Simulation summary

La₂MgMnO₆ (space group R3̄), (112̄0) surface by DFT-r2SCAN -> surface energy 1.3 J/m²
HoScO3 (space group Pnma), (021) surface by DFT-r2SCAN -> surface energy 1.6 J/m²
NbPd₇ (space group Cmmm), (021) surface by DFT-r2SCAN -> surface energy 1.6 J/m²
Cu9In11Se20 (space group I-4), (132) surface by r²SCAN+rVV10 (remark: may be polar) -> surface energy 0.5 J/m²
K₃Pd₂O₄ (space group Cmcm), (010) surface by DFT-r2SCAN -> surface energy 0.3 J/m²
CsCl-type GdAl (space group Pm3̄m), (110) surface by DFT-r2SCAN -> surface energy 1.2 J/m²
Na₂Ga₇Ge (space group P4̄m2), (101) surface by DFT-r2SCAN -> surface energy 0.6 J/m²
KNiPO4 (space group Pna21), (210) surface by r²SCAN+U (remark: perhaps lowered by a distortion) -> surface energy 0.6 J/m²